Simulation summary

LAK on r²SCAN geometries gives a Ga atom (neighbours O at 1.83, 1.85, 1.88 and 1.93 Å; nearest metal Zn at 2.92 Å; 3.78 Å from the defect) at an O vacancy (charge +1; the missing O was bonded to 3 Ga; nearest metals Ga at 1.6 Å, Ga at 2.1 Å, Ga at 2.2 Å, Ga at 3.1 Å and Zn at 3.3 Å) in gallium zinc oxide (amorphous, 2 Ga per 1 Zn) (remark: not checked against measurements; a learned potential made the glass; the isotropic part lacks core polarization; this form is never the stable one in HSE06) an isotropic ⁶⁹Ga hyperfine coupling of 44.4 MHz, a principal ⁶⁹Ga hyperfine value (smallest in size) of 41.0 MHz, a principal ⁶⁹Ga hyperfine value (middle in size) of 41.2 MHz and a principal ⁶⁹Ga hyperfine value (largest in size) of 51.0 MHz.
LAK on r²SCAN geometries predicts that a Ga atom (neighbours O at 1.85, 1.88, 1.98 and 2.16 Å; H at 1.62 Å; nearest metal Ga at 2.83 Å; 1.62 Å from the defect) at an O vacancy holding one H (charge 0; as H on metal; the missing O was bonded to 3 Ga and 1 Zn; nearest metals Ga at 1.6 Å, Ga at 1.9 Å, Ga at 2.0 Å, Zn at 2.6 Å and Ga at 3.5 Å) in amorphous Ga-Zn oxide (Ga:Zn = 5:1) (remark: not checked against measurements; a learned potential made the glass; the isotropic part lacks core polarization; this form is never the stable one in HSE06) has an isotropic ⁶⁹Ga hyperfine coupling of 411 MHz, a principal ⁶⁹Ga hyperfine value (smallest in size) of 391 MHz, a principal ⁶⁹Ga hyperfine value (middle in size) of 391 MHz and a principal ⁶⁹Ga hyperfine value (largest in size) of 451 MHz.
HSE06 on r²SCAN geometries predicts that a Ga atom (neighbours O at 1.92, 1.96, 1.98 and 2.01 Å; nearest metal Ga at 2.91 Å; 2.07 Å from the defect) with the most spin in its sphere at an O vacancy holding one H (charge 0; as H on metal; the missing O was bonded to 2 Ga; nearest metals Ga at 1.7 Å, Ga at 2.1 Å, Ga at 2.7 Å, Zn at 2.8 Å and Zn at 3.1 Å) in amorphous 1:4:1 indium-gallium-zinc oxide (remark: not checked against measurements; a learned potential made the glass; it may ionize in a larger cell; this method's Ga and In couplings were 30 to 70% too small in two measured radicals; the isotropic part lacks core polarization; this form is never the stable one in HSE06) has an isotropic ⁶⁹Ga hyperfine coupling of 1528 MHz, a principal ⁶⁹Ga hyperfine value (smallest in size) of 1475 MHz, a principal ⁶⁹Ga hyperfine value (middle in size) of 1476 MHz and a principal ⁶⁹Ga hyperfine value (largest in size) of 1633 MHz.